Simulation summary

Task: estimate the AM05 result for Cu1 In1 Mg1 (space group P4/nmm).
Answer: ΔH_f 0.0 eV atom⁻¹

Q: What does SCAN+rVV10 give for Ag1 Cu1 O4 V2 (space group P-6m2)?
A: The density of states within about 0.2 eV of the Fermi energy is 0.403 states/eV per atom, the spin polarization near the Fermi level is 80.04 % and the largest local magnetic moment (spin contribution) is 1.466 μ_B.